* PdPb<sub>2</sub>Bi<sub>2</sub> (P4/nmm): linear response in PBEsol, with spin-orbit coupling electron-phonon coupling constant λ including spin-orbit coupling 1.33